Computed values

| Formula | Space group | System | Theory | Remark | Hole conductivity effective mass (directional harmonic mean) [m0] |
|---|---|---|---|---|---|
| Cs2LiGaH4F2 | C2/m | -2% uniaxial strain along [001] | PBEsol | doubtful | 0.831 |
| HfN₈Si₅ | I-4, tetragonal | constrained to the HfGe₅N₈ lattice | PBEsol | doubtful | 2.658 |
| β-bismuth monoiodide | - | (100) in-plane biaxial strain of +3.6% | rev-vdW-DF2 | - | 0.255 |
| AlInN₈Sc₆ | C2/m, monoclinic | - | LDA | - | 0.345 |